Calculations on LiCuBr$_2$ (I$\bar{4}$2d) with r2SCAN yield a magnetic moment per atom of 0.00 Bohr magnetons per atom. Calculations on InGeTe$_3$ (P$\bar{3}$1m) with r²SCAN+rVV10 yield a magnetic moment per atom of 0.00 Bohr magnetons per atom. With r²SCAN+rVV10, we obtain for Nb$_2$NSe$_2$ (R$\bar{3}$m) a magnetic moment per atom of 0.00 Bohr magnetons per atom. Calculations on KNa$_2$Cu$_3$Sb$_2$ (R$\bar{3}$m) with r2SCAN yield a magnetic moment per atom of 0.00 Bohr magnetons per atom. Calculations on AgBiCdF$_6$ (P$\bar{6}$) with r²SCAN+rVV10 yield a magnetic moment per atom of 0.00 Bohr magnetons per atom. Calculations on NaLi$_3$Zn$_2$Cl$_8$ (P1) with r²SCAN+rVV10 yield a magnetic moment per atom of 0.00 Bohr magnetons per atom. With r2SCAN, we obtain for TiRuRhIn (P4/nmm) a magnetic moment per atom of 0.00 Bohr magnetons per atom. With HSE06, we obtain for MoTc$_3$AlB$_4$ (Pmm2) a magnetic moment per atom of 0.00 Bohr magnetons per atom. Calculations on GePSe (C2) with r²SCAN+rVV10 yield a magnetic moment per atom of 0.00 Bohr magnetons per atom. With r²SCAN+rVV10, we obtain for K$_2$NiCl$_6$ (Fm$\bar{3}$m) a magnetic moment per atom of 0.00 Bohr magnetons per atom. With r²SCAN+D4, we obtain for AuAlTe$_2$ (Ibam) a magnetic moment per atom of 0.00 Bohr magnetons per atom. Calculations on SnSb4Te7 (P-3m1) with r²SCAN+rVV10 yield a magnetic moment per atom of 0.00 Bohr magnetons per atom.